DFT results

Q: What does r2SCAN+rVV10 give for a surface O atom (bonded to 3 Zn, and to Al of the adsorbate; 1.5 Å below the adsorbate-free surface's top heavy atom) beside the adsorbed product of the step O-H* + AlCl3 → O-AlCl2* + HCl on wurtzite ZnO(10-10) hydroxylated to 3.0 terminal and 3.0 bridging OH plus 3.0 adsorbed H2O per nm² (areal coverage of 0.75 per square nanometer) (remark: the product may have lower forms)?
A: The d_min(O–Zn) is 1.99 angstrom, the distance from O to its farthest bonded Zn neighbor is 2.03 angstrom and the length of the O-Al bond to the adsorbed species is 1.79 angstrom.